Simulation summary

triclinic AsOF [P-1, No. 2], at 8 GPa
functional: r2SCAN+D3(BJ)
remark: doubtful
a: 3.890 angstrom
change in cell volume: -21.46 %

Na3HF2 [P-3m1]
functional: r2SCAN
a: 3.287 angstrom
unit-cell parameter c: 8.057 angstrom
ρ: 2.379 g/cm3
average nearest-neighbor distance: 2.318 angstrom

tetragonal WCo3Al2 [P4/mmm, No. 123]
functional: r2SCAN
a: 2.740 angstrom
unit-cell parameter c: 9.369 angstrom
ρ: 9.785 g/cm3
average nearest-neighbor distance: 2.459 angstrom
smallest first-neighbour distance of cobalt: 2.423 angstrom
maximum first-shell Co–neighbour separation r_max: 2.925 angstrom

tetragonal K2CdSiTe4 [I-42m, No. 121]
functional: HSE06
a: 8.669 angstrom
unit-cell parameter c: 7.242 angstrom
ρ: 4.448 g/cm3
average nearest-neighbor distance: 2.844 angstrom

cubic Li3VTe4 [P-43m, No. 215]
functional: HSE06
remark: doubtful: two programs disagree under PBEsol
a: 6.605 angstrom

HfRu4Zn2Ge [P4/mmm]
functional: r2SCAN
a: 4.301 angstrom
unit-cell parameter c: 6.155 angstrom
ρ: 11.47 g/cm3
average nearest-neighbor distance: 2.613 angstrom

CoNiAgIr [Pmm2], +1% uniaxial strain along [010]
functional: r2SCAN
a: 2.696 angstrom
unit-cell parameter b: 4.258 angstrom
unit-cell parameter c: 4.787 angstrom
ρ: 12.62 g/cm3
average nearest-neighbor distance: 2.554 angstrom
smallest first-neighbour distance of nickel: 2.472 angstrom

Co3PtN [Pm-3m]
functional: r2SCAN
a: 3.790 angstrom
ρ: 11.77 g/cm3
average nearest-neighbor distance: 2.052 angstrom
smallest first-neighbour distance of cobalt: 1.895 angstrom
maximum first-shell Co–neighbour separation r_max: 1.895 angstrom